Computed values

Task: estimate the DFT-r2SCAN result for FeMn3Ti2 in R-3m.
Answer: logarithmic volume derivative of the magnetic moment 1.98 and bulk modulus under hydrostatic loading 142 GPa

Task: estimate the DFT-r2SCAN result for RhCoSrAs2 in I-4m2.
Answer: logarithmic volume derivative of the magnetic moment 0.91 and bulk modulus under hydrostatic loading 71.9 GPa